compound & symmetry & case & method & result \\
\hline
La$_3$Co$_4$Ge$_4$ & I4/mmm & u: 8.5, double counting: fixed, kelvin: 600 & PBEsol+DMFT at 600 K with U = 8.5 eV and a fixed double counting, paramagnetic & paramagnet's gap by DMFT 0.0 eV; mass enhancement by DMFT 1.9; electronic heat capacity coefficient γ by DMFT, per formula unit 73.0 mJ/(mol K²); paramagnet's largest lasting local moment along one axis by DMFT 0.5 μB; largest instantaneous local moment along one axis by DMFT 1.50 μB \\
Fe$_3$Co$_4$Al & Im-3m & double counting: fixed, kelvin: 1200 & PBEsol+DMFT at 1200 K with a fixed double counting, paramagnetic & paramagnet's gap by DMFT 0.0 eV; paramagnet's largest lasting local moment along one axis by DMFT 2.3 μB; largest instantaneous local moment along one axis by DMFT 2.59 μB \\
Zr$_2$Fe$_3$Al & R-3m & double counting: fixed, kelvin: 600 & PBEsol+DMFT at 600 K with a fixed double counting, paramagnetic & paramagnet's gap by DMFT 0.0 eV; mass enhancement by DMFT 2.7; electronic heat capacity coefficient γ by DMFT, per formula unit 116.4 mJ/(mol K²); paramagnet's largest lasting local moment along one axis by DMFT 1.2 μB; largest instantaneous local moment along one axis by DMFT 2.09 μB \\
cubic Co3AgN & Pm-3m, no. 221 & double counting: fixed, kelvin: 600 & PBEsol+DMFT at 600 K with a fixed double counting, paramagnetic & paramagnet's gap by DMFT 0.0 eV; mass enhancement by DMFT 3.4; electronic heat capacity coefficient γ by DMFT, per formula unit 131.2 mJ/(mol K²); paramagnet's largest lasting local moment along one axis by DMFT 1.0 μB; largest instantaneous local moment along one axis by DMFT 1.65 μB \\
CrFeNi$_2$ & I4/mmm & double counting: fixed, kelvin: 600 & PBEsol+DMFT at 600 K with a fixed double counting, paramagnetic & paramagnet's gap by DMFT 0.0 eV; lasting local moment by DMFT 1.8 μB; instantaneous local moment by DMFT 2.65 μB \\
Ni2CoSn & Cmcm & double counting: fixed, kelvin: 600 & PBEsol+DMFT at 600 K with a fixed double counting, paramagnetic & paramagnet's gap by DMFT 0.0 eV; mass enhancement by DMFT 1.8; electronic heat capacity coefficient γ by DMFT, per formula unit 28.3 mJ/(mol K²); paramagnet's largest lasting local moment along one axis by DMFT 0.6 μB; largest instantaneous local moment along one axis by DMFT 1.49 μB \\
tetragonal Sr2TiReO6 & P4/m, no. 83 & double counting: following, kelvin: 600 & PBEsol+DMFT at 600 K, paramagnetic & paramagnet's gap by DMFT 0.0 eV; mass enhancement by DMFT 1.0; electronic heat capacity coefficient γ by DMFT, per formula unit 9.0 mJ/(mol K²); paramagnet's largest lasting local moment along one axis by DMFT 0.0 μB; largest instantaneous local moment along one axis by DMFT 1.20 μB \\
Co$_2$Ni & Pnma & double counting: fixed, kelvin: 600 & PBEsol+DMFT at 600 K with a fixed double counting, paramagnetic & paramagnet's gap by DMFT 0.0 eV; mass enhancement by DMFT 2.5; electronic heat capacity coefficient γ by DMFT, per formula unit 61.9 mJ/(mol K²); paramagnet's largest lasting local moment along one axis by DMFT 0.9 μB; largest instantaneous local moment along one axis by DMFT 1.66 μB \\